DFT results

| compound | case | method | remark | result |
|---|---|---|---|---|
| bare amorphous Al2O3 substrate | reaction Hf(OtBu)4 → Hf(OtBu)3* + OtBu* (Hf(OtBu)4 = tetrakis(tert-butoxo)hafnium), surface cell area 1.11 nm², p = 10 Pa | transition-state theory on HSE06-D3(BJ)//r2SCAN+rVV10 | r2SCAN+rVV10 missed its lab check on sticking probabilities; an upper limit; no saddle was found; one patch of a glass that a learned potential made | base-10 logarithm of the reactive sticking coefficient, 250 °C 0.0 |
| TiN(100) (clean surface) | reaction Ru(EtCp)(NC4H4) → C11H12NRu* + H* (by C-H scission, on the surface's metal atoms; Ru(EtCp)(NC4H4) = (ethylcyclopentadienyl)(pyrrolyl)ruthenium) at a full inhibitor layer of acetic acid (bound by AcOH → C2H3O2* + ½ H2; 5.6 per nm²), less one molecule per cell,, surface cell area 1.78 nm², p = 10 Pa | transition-state theory on optB88-vdW//r2SCAN+rVV10 | not checked against measurements; from a constrained structure, not a true saddle; with estimated vibrations | base-10 logarithm of the reactive sticking coefficient, 250 °C -7.0 |
| bare (0001) face of ruthenium | reaction [C4H9O3Si]H* + RuO4 → [C4H9O3Si]RuO3(OH)* at a full inhibitor layer of butyltrihydroxysilane (bound by Si(nBu)(OH)3 → SiC4H11O3* + ½ H2; 5.1 per nm²), less one molecule per cell,, surface cell area 1.57 nm², p = 10 Pa | transition-state theory on r2SCAN+rVV10 | not checked against measurements; from a constrained structure, not a true saddle; the reference layer relaxed to a lower form; the top may be a constrained point on the way into the layer; with estimated vibrations | base-10 logarithm of the reactive sticking coefficient, 250 °C 0.0 |
| θ-TaN(0001), with a full layer of NH in the places of the next N | reaction N-H* + Hf(NMe2)4 → N-Hf(NMe2)3* + HNMe2 (Hf(NMe2)4 = tetrakis(dimethylamido)hafnium), 0.89 nm² cell, gas at 10 Pa | transition-state theory on r2SCAN+rVV10 | this method missed its lab check on sticking probabilities; crowded by its periodic images; its electronic state is in doubt | base-10 logarithm of the reactive sticking coefficient, 250 °C -7.9 |
| a-SiO2 (4.1 OH/nm²) bearing O-Co(CO)2* formed by O-H* + CpCo(CO)2 → O-Co(CO)2* + CpH | reaction Co(CO)2* + H2 → Co(CO)(H2)* + CO, surface cell area 1.45 nm², p = 10 Pa | transition-state theory on rev-vdW-DF2//r2SCAN+rVV10 | not checked against measurements; a lower path may exist; no saddle was found; one patch of a glass that a learned potential made; the precursor's own reaction is doubtful; the slab has a lower form | base-10 logarithm of the reactive sticking coefficient, 250 °C -13.6 |
| bare (110) face of molybdenum | reaction MoCl5 → MoCl4* + Cl* at a full inhibitor layer of iodoethane (bound by EtI → C2H5* + I*; 2.6 per nm²), less one molecule per cell,, surface cell area 1.54 nm², p = 10 Pa | transition-state theory on rev-vdW-DF2//r2SCAN+rVV10 | not checked against measurements; an upper limit; the inhibitors move aside, over an unknown barrier; with estimated vibrations | base-10 logarithm of the reactive sticking coefficient, 400 °C 0.0 |
| bare (110) face of tungsten | reaction WOCl4 → WOCl3* + Cl* at a full inhibitor layer of (dimethylamino)trimethylsilane (bound by SiMe3(NMe2) → SiC5H14N* + ½ H2; 2.0 per nm²), less one molecule per cell,, surface cell area 1.48 nm², p = 10 Pa | transition-state theory on optB88-vdW//r2SCAN+rVV10 | not checked against measurements; an upper limit; with estimated vibrations | base-10 logarithm of the reactive sticking coefficient, 400 °C 0.0 |
| amorphous MoO3 with 4.1 OH per nm² (a model of molybdenum's native oxide), carrying the product of Ru(PhEt)(Et-chd) → Ru(PhEt)* + Et-chd | reaction Ru(PhEt)* + H2 → Ru(H2)* + PhEt, surface cell area 1.46 nm², p = 10 Pa | transition-state theory on r2SCAN+rVV10 | not checked against measurements; a lower path may exist; from a constrained structure, not a true saddle; its electronic state is in doubt; one patch of a glass that a learned potential made; the precursor's own reaction is doubtful; with estimated vibrations | base-10 logarithm of the reactive sticking coefficient, 250 °C -9.0 |
| hydroxylated monoclinic HfO2(-111) surface with 2.3 terminal and 2.3 bridging OH groups per nm² | reaction [C4H9S]* + MoO2Cl2 → Cl* + [C4H9S]MoO2Cl at a full inhibitor layer of butanethiol (bound by BuSH + OH* → C4H9S* + H2O; 3.8 per nm²), surface cell area 1.31 nm², p = 10 Pa | transition-state theory on HSE06-D3(BJ)//r2SCAN+rVV10 | not checked against measurements; a higher saddle may lie on the way; no saddle was found; the products lie above the transition state; with estimated vibrations | base-10 logarithm of the reactive sticking coefficient, 400 °C -1.8 |
| amorphous Si3N4 with 4.3 NH2 and 4.3 NH per nm² | reaction N-H* + SiCl4 → N-SiCl3* + HCl, 1.16 nm² cell, gas at 10 Pa | transition-state theory on rev-vdW-DF2//r2SCAN+rVV10 | this method missed its lab check on sticking probabilities; a lower path may exist; an adduct forms first, over the path's highest saddle; its edge-sharing tetrahedra may be unusually reactive; one patch of a glass that a learned potential made; the slab has a lower form | base-10 logarithm of the reactive sticking coefficient, 250 °C -3.2 |
| a-TiO2 with a surface OH coverage of 4.1 per nm² | reaction O-H* + Ru(dmpd)2 → O-Ru(dmpd)* + Hdmpd (Ru(dmpd)2 = bis(2,4-dimethylpentadienyl)ruthenium), surface cell area 1.46 nm², p = 10 Pa | transition-state theory on rev-vdW-DF2//r2SCAN+rVV10 | this method missed its lab check on sticking probabilities; one patch of a glass that a learned potential made | base-10 logarithm of the reactive sticking coefficient, 250 °C -2.8 |
| wurtzite CoO(0001) with 5.7 bridging OH per nm² (a model of cobalt's native oxide) | reaction OH* + EtOH → OEt* + H2O (EtOH = ethanol), 1.40 nm² cell, gas at 10 Pa | transition-state theory on rev-vdW-DF2//r2SCAN+rVV10 | this method missed its lab check on sticking probabilities; an upper limit; no saddle was found; this method nearly closes the oxide's gap | base-10 logarithm of the reactive sticking coefficient, 250 °C 0.0 |
| Si0.5Ge0.5(100), with OH on each dimer's Si and H on its Ge, on alternate sides of the row | reaction O-H* + Hf(NMe2)4 → O-Hf(NMe2)3* + HNMe2 (Hf(NMe2)4 = tetrakis(dimethylamido)hafnium), 1.22 nm² cell, gas at 10 Pa | transition-state theory on optB88-vdW//r2SCAN+rVV10 | r2SCAN+rVV10 missed its lab check on sticking probabilities; an upper limit; no saddle was found; one random arrangement of the alloy | base-10 logarithm of the reactive sticking coefficient, 250 °C 0.0 |
| bare NiSi(010), in the setting Pnma, whose b is the shortest axis | reaction [C4H9S]* + MoCl5 → Cl* + [C4H9S]MoCl4 at a full inhibitor layer of butanethiol (bound by BuSH → C4H9S* + H*; 4.4 per nm²), 1.13 nm² cell, gas at 10 Pa | transition-state theory on rev-vdW-DF2//r2SCAN+rVV10 | not checked against measurements; each molecule is taken to wait as the bound ion; from a constrained structure, not a true saddle; the products lie above the transition state; the slab has a lower form; with estimated vibrations | base-10 logarithm of the reactive sticking coefficient, 400 °C -5.7 |
| Si(100)-2×1 fully covered by H–Si–Si–OH dimers with the same orientation along the row | reaction O-H* + Hf(NEtMe)4 → O-Hf(NEtMe)3* + HNEtMe (Hf(NEtMe)4 = tetrakis(ethylmethylamido)hafnium), surface cell area 1.18 nm², p = 10 Pa | transition-state theory on ωB97M-V//r2SCAN+rVV10 | r2SCAN+rVV10 missed its lab check on sticking probabilities; an upper limit; no saddle was found | base-10 logarithm of the reactive sticking coefficient, 250 °C 0.0 |
| bare (0001) face of cobalt | reaction [C4H9S]* + CoCp2 → C5H5* + [C4H9S]Co(C5H5) (CoCp2 = bis(cyclopentadienyl)cobalt) at a full inhibitor layer of butanethiol (bound by BuSH → C4H9S* + ½ H2; 6.1 per nm²), surface cell area 1.47 nm², p = 10 Pa | transition-state theory on optB88-vdW//r2SCAN+rVV10 | not checked against measurements; a structure isn't fully relaxed; an inhibitor lifts off the surface, over an unknown barrier; from a constrained structure, not a true saddle; with estimated vibrations | base-10 logarithm of the reactive sticking coefficient, 250 °C -47.1 |